compound; symmetry; case; lab value; method; remark; result
Cd(H₂PO₂)₂; C2/c, #15; -; -; DFT-r2SCAN; -; high-frequency dielectric constant 2.73
Sr4GaSi3; Pmm2; -; -; DFT-PBEsol; -; "product of bulk resistivity and electron mean free path 43.8 10⁻¹⁶ Ω m²; best-axis ρλ product 28.9 10⁻¹⁶ Ω m²; resistivity scaling figure of merit ρ_0 × λ (worst axis) 230.6 10⁻¹⁶ Ω m²; majority-minus-minority spin polarisation of the current 0.00 %"
BaTe3; P-421m; -; -; DFT-r2SCAN; -; bulk modulus K 26 GPa
Zn₂Fe₃GaO₈; R-3m, #166; -; -; r²SCAN+U, with HSE06's ε∞; -; "highest zone-centre vibrational frequency including the LO shift 673 cm-1; zero-frequency birefringence 0.397"
KSrCu₂Te₄; I4mm, #107; -; -; r²SCAN+rVV10, from the optical spectrum; -; plasma frequency of the conduction electrons 4.84 eV
La₄ZnTe₃; R-3m, #166; -; -; rev-vdW-DF2; -; volume per atom 32.7 Å³/atom
chalcopyrite MgGeP₂; -; -; -; r²SCANh; -; net spin moment 0.00 μB per atom
Mg3Ag; P63/mmc; -; -; G₀W₀@r²SCAN; -; "hot-electron lifetime at 2 eV (G0W0) 11.4 fs; electron λ_inel (2 eV, G₀W₀) 11.5 nm; electron λ_inel (5 eV, G₀W₀) 2.1 nm; G0W0 hole lifetime at 2 eV 6.3 fs; inelastic mean free path (IMFP) of 2 eV holes from G₀W₀ 6.8 nm"
NaLi2Ag2; P4/mmm; -; -; DFT-r2SCAN; -; "ρ_calc 3.90 g cm⁻³; decomposition energy (negative if stable) 122 meV per atom; atomization energy per atom 2.01 eV/atom; DOS at the Fermi level 0.32 per eV per atom"
Y₄CuS₃; Pm-3m, #221; -; -; DFT-HSE06; -; "maximum local magnetic moment 0.14 μ_B; net magnetization 0.09 T"
W₅N₆; P6₃/mcm, #193; temperature: 300, grain: 20; -; DFT-r2SCAN; "without scattering by electrons; metallic, and in good metals electrons carry most of the heat; the lattice part leaves out scattering by electrons, so may be too high"; "κ_L along the highest-κ direction at 300 K (r2SCAN, BTE) 17.39 W/m-K; isotope-pure κ_ph at T = 300 K, averaged over directions (BTE, r2SCAN) 14.49 W/m-K; κ_lat along the a axis at 300 K from the phonon Boltzmann equation in r2SCAN 17.39 W/m-K; r2SCAN lattice thermal conductivity κ_L in the b direction at 300 K from the phonon Boltzmann equation 17.39 W/m-K; c-axis phonon thermal conductivity κ_ph at T = 300 K (Boltzmann transport equation, r²SCAN meta-GGA) 7.35 W/m-K"
Ba₁₁(CN₂)₂N₆; Pnn2, #34; temperature: 900, bands: hse06, carriers: holes, doping: 19; -; phonons at Γ and the response to a field (r²SCAN); -; "relative permittivity ε_r (static, AMSET input) 36.9; effective polar-mode energy E_po 32 meV"
CuCdAlTe₃; Cm, #8; -; -; Boltzmann equation in the hybrid HSE06; -; "relative coherence contribution to the lattice thermal conductivity at 300 K (BTE, HSE06) 1.05 %; HSE06 anisotropy ratio (max/min) of the lattice thermal conductivity at 300 K 1.22; κ_L along the lowest-κ_L direction (HSE06, 300 K) 4.76 W/m-K; mean relative phonon linewidth at 300 K (HSE06) 1.5 %; orientationally averaged κ_ph at T = 300 K from the BTE with HSE06 force constants 5.15 W/m-K"
Ta₂Ni₃Ga (10-11); P6₃/mmc, #194; -; -; DFT-r2SCAN; -; specific surface energy 2.59 J/m^2
Mg₂ScCr₃S₈; R-3m, #166; -; -; DFT-HSE06; -; computed lowest direct bandgap 2.90 eV
NaSr₄B₃N₆; Im-3m, #229; -; -; Boltzmann equation in r²SCAN; -; "fraction of the phonon thermal conductivity carried by interband tunneling at 300 K (r2SCAN BTE) 7.81 %; κ_ph anisotropy ratio (max/min, 300 K, r2SCAN-BTE) 1.00; κ_lat along the lowest-conductivity axis (T = 300 K, BTE, r²SCAN) 3.87 W/m-K; mean relative spectral width of the phonon modes at 300 K from Boltzmann transport theory at the r²SCAN level 3.50 %; κ_l,avg at T = 300 K (r²SCAN) 3.87 W/m-K"
BaLuAgSe₃; Cmcm, #63; -; -; r²SCAN+rVV10; -; bulk modulus K 53 GPa
epsilon-FeSi; P2₁3, #198; temperature: 300; thermal conductivity = 10.1 W/(m K) (293 K); DFT-r2SCAN; -; c-axis phonon thermal conductivity κ_ph at T = 300 K (Boltzmann transport equation, r²SCAN meta-GGA) 28.43 W/m-K
Cu₃AlS₄; I-42m, #121; -; -; DFT-r2SCAN; -; "shear modulus 24 GPa; modulus of elasticity in tension 66 GPa"
Mn₂Fe₅Al; R-3m, #166; -; -; DFT-r2SCAN; -; "ρ_calc 6.87 g cm⁻³; decomposition energy (negative if stable) 148 meV per atom; atomization energy per atom 4.13 eV/atom; DOS at the Fermi level 0.80 per eV per atom"
Sr₁₂Co₁₀O₂₇; P1, #1; -; -; r²SCAN+U with the gap of HSE06, with independent particles; -; "thin-film extinction coefficient (k) at λ = 365 nm 0.21; n (film, λ = 365 nm) 2.36"
Na₃HgF₆ (10-14); R3, #146; -; -; r²SCAN+rVV10; -; specific surface energy 0.40 J/m^2
AlS; R3m; -; -; HSE06+D3; -; heat of formation -0.97 eV/atom
NaGaGe₂O₆; C2/c, #15; -; -; r²SCANh; -; computed bandgap 4.68 eV
Ni₂N; P4/mmm, #123; -; -; r²SCAN+rVV10; -; "shear modulus 87 GPa; modulus of elasticity in tension 235 GPa"
MnCo₅Al₄; P4/mmm, #123; -; -; DFT-r2SCAN; -; heat of formation -0.45 eV/atom
Hf₅Sb₄; P6₃/mcm, #193; -; -; DFT-r2SCAN; -; volume per atom 21.6 Å³/atom
Rb₂PdO₂; Immm, #71; -; -; DFT-r2SCAN; -; "shear modulus 26 GPa; modulus of elasticity in tension 68 GPa"
La3PTe2; C2/m; -; -; DFT-r2SCAN; -; "reflectance difference between polarizations at 633 nm 2 points; average interband ε_2 from 800 to 2500 nm 10.1; mean absorption cross section per unit volume of a small sphere in water at wavelengths from 700 to 1350 nm 20.4 μm² per μm³; mean absorption cross section per unit volume of a small sphere in water at wavelengths from 400 to 700 nm 8.4 μm² per μm³"
Y2HgO4; Fd-3m; -; -; r²SCANh; -; static dielectric constant 20.9
Dy₃MgIn (1 5 1); Cmcm, #63; -; -; DFT-r2SCAN; -; work function φ 3.62 eV
FeNi₅; Cmmm, #65; -; -; DFT-r2SCAN; -; "maximum local magnetic moment 3.14 μ_B; net magnetization 1.20 T; magnitude of the spin polarisation of the Fermi-level density of states 55 %; magnetic energy difference ΔE = E_other − E_FM (lowest-energy other order) 56 meV per magnetic atom"